We ran vdW-DF-C09 on tetragonal ZnSn2CaO4 [I4mm] (+1% biaxial strain in the (001) plane) and found that its calculated direct band gap is 1.699 eV. Experimentally, BaTiO3 (P4mm) has a smallest direct gap of 3.05 eV (tetragonal, single crystal, 298 K, from k^2 extrapolation, optical absorption edge). We ran GW (G0W0@LDA) on tetragonal BaTiO3 [P4mm] and found that its calculated direct band gap is 3.807 eV.